Simulation summary

HSE06 on r2SCAN geometries gives O-site-doped In2O3 (Ia-3) with [H]/([H] + [O]) = 2.08% (9.5×10²⁰ cm⁻³) (periodic charge-neutral doping, pristine r2SCAN lattice constants, SOC not included) (remark: not checked against measurements) an εF − εc for rigid undoped-host bands at matched electron concentration of 1.201 eV and a g(EF) of the undoped host in the rigid-band model at equal electron concentration of 1.5e+21 per eV per cm³.
RPBE//r2SCAN+rVV10 gives the reaction PH3(g) + H* → PH2* + H2(g) (exchange with a surface group; the two bonds swap partners) at a surface Si atom that is rebonded to a step on Si(001)-(2×1):H with rebonded SB steps (surface cell area 4.73 nm²) (remark: not checked against measurements) an adsorption energy prior to reaction, negative for binding of 0.19 eV, a reaction energy from separated reactants to separated products of -0.07 eV, a reaction energy from separated reactants to adsorbed products, before desorption of -0.03 eV and a desorption energy of the gaseous product of -0.04 eV.